Formula; Case; Functional; Remark; Transition-state H–C distance (reacting atoms) [Å]; Transition-state Ru–O distance (reacting atoms) [Å]; Transition-state O–H distance (reacting atoms) [Å]; Minimum reacting Ru-C separation at the transition state among 5 [Å]; Largest of 5 reacting Ru–C interatomic distances at the saddle point [Å]
amorphous SiO2 surface with an OH density of 4.1 nm⁻²; "reaction O-H* + Ru(EtCp)2 → O-Ru(EtCp)* + EtCpH (Ru(EtCp)2 = bis(ethylcyclopentadienyl)ruthenium) at a full inhibitor layer of benzotriazole (bound by benzotriazole + OH* → C6H4N3* + H2O; 2.1 per nm²), slab cell with a surface area of 1.45 nm²"; r2SCAN+rVV10; "an unconfirmed saddle; one patch of a glass that a learned potential made; the slab has a lower form"; 1.36; 2.20; 1.24; 2.18; 3.04